First-principles data

[PBEsol ΔSCF on r²SCAN+rVV10 geometries] clean Mo(110) surface, Hf atom (bonded to 3 N and C, and to 3 Mo of the surface) of intact adsorbed HfCp(NMe2)3, coverage 0.89 per nm² (remark: its lab check passed, but had no case like this; partly dissociated, with a bond stretched by over 18%; its calibration, in a metal, may not carry over; less sure for a transition metal in a compound): Hf 4f7/2 BE (vs. EF, one-point calibration to experiment) = 14.89 eV
[PBE0-D3(BJ)//ωB97X-D3(BJ)] reactant complex of the gas-phase ligand exchange NbH3Cp2 + AlCl3 → NbH2Cp2Cl + AlHCl2, singlet (remark: not checked against measurements): enthalpy at 298 K with respect to the infinitely separated reactants = -136.0 kJ/mol